First-principles data

PET-MAD, anharmonic (SCPH), static frequency at 300 K, on a structure that the potential relaxed and DFT didn't run on C₂Cs₂N₇Na₃ [No. 69], temperature: 300 finished: static SCPH frequency of the lowest zone-center optical mode at room temperature using an MLIP = -52 cm^-1
PET-OMat, anharmonic (SCPH), static frequency at 300 K, on a structure that the potential relaxed and DFT didn't run on chalcopyrite As₂SiZn [No. 122], temperature: 300 finished: static SCPH frequency of the lowest zone-center optical mode at room temperature using an MLIP = 70 cm^-1
PET-OMat, anharmonic (SCPH), static frequency at 300 K, on a structure that the potential relaxed and DFT didn't run on F₂La₃Si₃ [No. 63], temperature: 300 finished: static SCPH frequency of the lowest zone-center optical mode at room temperature using an MLIP = 41 cm^-1
PET-OMAD, anharmonic (SCPH), static frequency at 300 K (on a structure that the potential relaxed and DFT didn't) run on As₂Cs₂KNa₃ [No. 166], temperature: 300 finished: static SCPH frequency of the lowest zone-center optical mode at room temperature using an MLIP = 27 cm^-1
PET-OMAD, anharmonic (SCPH), static frequency at 300 K (on a structure that the potential relaxed and DFT didn't) run on AgCuI₂ [No. 115], temperature: 300 finished: static SCPH frequency of the lowest zone-center optical mode at room temperature using an MLIP = 34 cm^-1
PET-OMAD, anharmonic (SCPH), static frequency at 300 K (on a structure that the potential relaxed and DFT didn't) run on Cd₄LiP₃ [No. 119], temperature: 300 finished: static SCPH frequency of the lowest zone-center optical mode at room temperature using an MLIP = 32 cm^-1
PET-OMAD, anharmonic (SCPH), static frequency at 300 K (on a structure that the potential relaxed and DFT didn't) run on PdH [Fm-3m], temperature: 300 finished: static SCPH frequency of the lowest zone-center optical mode at room temperature using an MLIP = 461 cm^-1
PET-MAD, anharmonic (SCPH), static frequency at 300 K, on a structure that the potential relaxed and DFT didn't run on Ca₄Cu₃In₂P₅ [No. 187], temperature: 300 finished: static SCPH frequency of the lowest zone-center optical mode at room temperature using an MLIP = 41 cm^-1